Relaxed structures from a DFT study of cleavage through a sheet of Co on Ru sites in the (0001) plane of Ru (P63/mmc); 7.9 Co per nm² or 1 per 2 primitive cells of the plane, neutral cell, cut between atomic planes 2.13 Å apart

They can include metastable forms, forms that only their symmetry keeps from distorting, and reference structures, such as a clean host or a free molecule. Many lattices were held, and may come from another functional. Learned potentials proposed many of the starting structures, and made any amorphous part.

A slab (1 Co and 15 Ru atoms, net moment 1.4 μB), relaxed in r2SCAN with the first 4 atoms held:
16
Lattice="2.7042 0 0 0 4.6838 0 0 0 27.4" pbc="T T F"
Ru 1.353 0.781 12.641
Ru 0.001 3.123 12.641
Ru 0.001 1.561 14.771
Ru 1.353 3.903 14.771
Ru 0.001 1.561 6.336
Ru 1.353 3.901 6.338
Ru 1.353 0.78 8.381
Ru 0.001 3.123 8.379
Ru 0.001 1.562 10.516
Ru 1.353 3.905 10.517
Ru 1.353 0.776 16.895
Ru 0.001 3.121 16.898
Ru 0.001 1.542 19.017
Ru 1.353 3.914 19.009
Co 1.353 0.778 21.025
Ru 0.001 3.114 21.04

A periodic cell of the crystal with a sheet of the guest (1 Co and 15 Ru atoms, net moment 1.9 μB), relaxed in r2SCAN:
16
Lattice="2.7042 0 0 0 4.6838 0 0 0 16.881" pbc="T T T"
Ru 0 1.539 1.024
Ru 1.352 3.924 1.03
Ru 1.352 0.783 3.14
Ru 0 3.122 3.136
Ru 0 1.561 5.265
Ru 1.352 3.902 5.259
Ru 1.352 0.781 7.385
Ru 0 3.12 7.385
Ru 0 1.561 9.506
Ru 1.352 3.902 9.512
Ru 1.352 0.783 11.631
Ru 0 3.122 11.635
Ru 0 1.539 13.747
Ru 1.352 3.924 13.741
Co 1.352 0.779 15.826
Ru 0 3.129 15.826
